First-principles data

SnO (space group Pmn2₁), temp. 600 K by r²SCAN+rVV10 => median group speed of heat-carrying modes in the direction of best heat conduction 2.3 km s⁻¹, median phonon lifetime (heat-carrying modes, κ_max direction) 18 ps
Ba₃TiSn₂O₉ (space group P-3m1) by r2SCAN => one-dimensional r.m.s. amplitude of vibration of barium atoms at 0 K 0.034 angstrom, one-dimensional r.m.s. amplitude of vibration of titanium atoms at 0 K 0.038 angstrom, one-dimensional r.m.s. amplitude of vibration of tin atoms at 0 K 0.028 angstrom, one-dimensional r.m.s. amplitude of vibration of oxygen atoms at 0 K 0.058 angstrom
Hf₂TiNi₂Pd₂As₄ (space group Pm) by HSE06+SOC => undoped Seebeck coefficient at 300 K 0 uV/K, undoped Seebeck coefficient at 600 K 1 uV/K, undoped Seebeck coefficient at 900 K -3 uV/K
Dy2NiAs2 (space group P63/mmc) by HSE06 => equilibrium electron-hole pair density of the undoped crystal at 300 K 6.8e+20 cm⁻³, equilibrium electron-hole pair density of the undoped crystal at 600 K 7.5e+20 cm⁻³, equilibrium electron-hole pair density of the undoped crystal at 900 K 8.3e+20 cm⁻³